{"formula": "Sn(SeO3)2 (tin(IV) selenite)", "sg": "Pa-3", "xc": "r2SCAN+rVV10", "elastic shear modulus [GPa]": 27, "Young's modulus [GPa]": 68}
{"formula": "Pd2Sc", "sg": "P6_222", "xc": "DFT (PBEsol)", "elastic shear modulus [GPa]": 21, "Young's modulus [GPa]": 60}
{"formula": "Ni2Cu2Te5Se", "sg": "Pmmn", "xc": "DFT (r2SCAN)", "elastic shear modulus [GPa]": 24, "Young's modulus [GPa]": 64}
{"formula": "Zn2CdF6", "sg": "Pbcn", "xc": "DFT (r2SCAN)", "elastic shear modulus [GPa]": 27, "Young's modulus [GPa]": 71}
{"formula": "Be6TeS5", "sg": "P3m1", "xc": "DFT (r2SCAN)", "elastic shear modulus [GPa]": 62, "Young's modulus [GPa]": 151}
{"formula": "InAl11O17", "sg": "P63/mmc", "xc": "DFT (r2SCAN)", "elastic shear modulus [GPa]": 84, "Young's modulus [GPa]": 217}
{"formula": "ordered CaSe0.5S0.5", "sg": "P6_3/mmc", "xc": "r2SCAN+rVV10", "elastic shear modulus [GPa]": 39, "Young's modulus [GPa]": 96}
{"formula": "Ti6Hf3AgS18", "sg": "P-3m1", "xc": "DFT (r2SCAN)", "elastic shear modulus [GPa]": 21, "Young's modulus [GPa]": 52}
{"formula": "Nb2ZrC2", "sg": "Immm", "xc": "DFT (r2SCAN)", "elastic shear modulus [GPa]": 135, "Young's modulus [GPa]": 332}
{"formula": "K2Pd3HfSe6", "sg": "R-3m", "xc": "DFT (r2SCAN)", "elastic shear modulus [GPa]": 12, "Young's modulus [GPa]": 31}
{"formula": "Bi13O20", "sg": "I23", "xc": "DFT (r2SCAN)", "elastic shear modulus [GPa]": 33, "Young's modulus [GPa]": 83}
{"formula": "Al2BiS4", "sg": "P4/nnc", "xc": "DFT (r2SCAN)", "elastic shear modulus [GPa]": 21, "Young's modulus [GPa]": 50}
{"formula": "Ti5WPt7Ge5Sb2", "sg": "P1", "xc": "DFT (r2SCAN)", "elastic shear modulus [GPa]": 57, "Young's modulus [GPa]": 151}
{"formula": "Nb2HfCa2RbCsO10", "sg": "P2_1", "xc": "DFT (r2SCAN)", "elastic shear modulus [GPa]": 40, "Young's modulus [GPa]": 100}
{"formula": "Ga2ZnSiAs4", "sg": "I-42m", "xc": "DFT (r2SCAN)", "elastic shear modulus [GPa]": 48, "Young's modulus [GPa]": 119}
{"formula": "AuWTa", "sg": "P4/nmm", "xc": "DFT (PBEsol)", "elastic shear modulus [GPa]": 75, "Young's modulus [GPa]": 204}
{"formula": "CuRh2Te4", "sg": "C2/m", "xc": "DFT (PBEsol)", "elastic shear modulus [GPa]": 31, "Young's modulus [GPa]": 83}
{"formula": "CoNi2", "sg": "P-3m1", "xc": "DFT (r2SCAN)", "elastic shear modulus [GPa]": 108, "Young's modulus [GPa]": 279}
{"formula": "CuMg4O5", "sg": "P1", "xc": "r2SCAN+U", "elastic shear modulus [GPa]": 99, "Young's modulus [GPa]": 247}
{"formula": "Mg2SiSe4", "sg": "Pnma", "xc": "r2SCAN+rVV10", "elastic shear modulus [GPa]": 27, "Young's modulus [GPa]": 70}
{"formula": "V2MgF12", "sg": "P2_1", "xc": "r2SCAN+U+rVV10", "elastic shear modulus [GPa]": 15, "Young's modulus [GPa]": 36}
{"formula": "Ca8Ni15AlO24(O2)8", "sg": "Pm", "xc": "r2SCAN+U", "elastic shear modulus [GPa]": 39, "Young's modulus [GPa]": 105}
{"formula": "Th3Zr3CN5", "sg": "Cm", "xc": "DFT (r2SCAN)", "elastic shear modulus [GPa]": 118, "Young's modulus [GPa]": 297}
{"formula": "Sn2AuRh", "sg": "Pmma", "xc": "DFT (r2SCAN)", "elastic shear modulus [GPa]": 39, "Young's modulus [GPa]": 104}